Simulation summary

According to r2SCAN, the (100) facet of Sr4Ca2Hf3O10S2 (P2_1/c, #14) has an E_vac − E_VBM of 5.8 eV.

At the r2SCAN level, the (130) surface of PtGe2O6 (Pbcn) shows an E_vac − E_VBM of 7.1 eV.

According to r2SCAN, the (1-10) surface of MnGaO3 (P-1) has an E_vac − E_VBM of 6.5 eV.

At the r2SCAN level, the (10-2) facet of CuAl3PN5 (P2_1, #4) shows an E_vac − E_VBM of 4.3 eV.

According to r2SCAN, the (010) facet of Zn2GaSbN4 (Pmn2_1, #31) has an E_vac − E_VBM of 5.5 eV.

At the r2SCAN level, the (110) facet of silicon diselenide (I-42d, #122) shows an E_vac − E_VBM of 6.5 eV.

According to r2SCAN, the (10-10) facet of langasite-type strontium gallium germanate has an E_vac − E_VBM of 5.7 eV.

According to r2SCAN, the (102) surface of HfO2 (P42/nmc) has an E_vac − E_VBM of 7.2 eV.

According to r2SCAN+rVV10, the (100) facet of La6CuW2O13Cl5 (P-1, #2) has an E_vac − E_VBM of 5.3 eV.

At the r2SCAN level, the (001) surface of BaSrSiO4 (Pnma) shows an E_vac − E_VBM of 4.5 eV.

At the r2SCAN level, the (100) facet of Cs4BaCaH8 (Cmmm, #65) shows an E_vac − E_VBM of 3.9 eV.

At the r2SCAN+rVV10 level, the (121) facet of K2BiInS4 (P2/c, #13) shows an E_vac − E_VBM of 4.8 eV.

At the r2SCAN level, the (11-2) facet of Ti2B2O7 (C2/c, #15) shows an E_vac − E_VBM of 7.5 eV.

At the r2SCAN+U+rVV10 level, the (011) facet of copper(II) selenate (Pnma, #62) shows an E_vac − E_VBM of 8.2 eV.

At the r2SCAN+rVV10 level, the (100) surface of Se5S (C2) shows an E_vac − E_VBM of 5.4 eV.

According to r2SCAN, the (001) surface of Rb2Cu2ThS4 (C2/m) has an E_vac − E_VBM of 1.6 eV.

At the r2SCAN+D4 level, the (100) facet of metatelluric acid (P2_1/c, #14) shows an E_vac − E_VBM of 7.9 eV.

According to r2SCAN, the (110) surface of SrCaO2 (P4/mmm) has an E_vac − E_VBM of 3.8 eV.

According to r2SCAN+rVV10, the (110) facet of lithium gallium sulfide (I-42d, #122) has an E_vac − E_VBM of 6.6 eV.

At the r2SCAN level, the (10-10) facet of quartz-type boron phosphate shows an E_vac − E_VBM of 9.4 eV.

At the r2SCAN level, the (101) facet of MgVO2 (P2/c, #13) shows an E_vac − E_VBM of 1.8 eV.

At the r2SCAN level, the (112) facet of Ba3O(CO4) (I4/mcm, #140) shows an E_vac − E_VBM of 4.5 eV.

At the r2SCAN level, the (01-12) facet of silicon dioxide (R-3c, #167) shows an E_vac − E_VBM of 7.4 eV. Experimentally, SiO2 (amorphous) has an ionisation energy of 9.4 eV.

At the r2SCAN level, the (010) facet of Nb6I13F (Aea2, #41) shows an E_vac − E_VBM of 5.3 eV.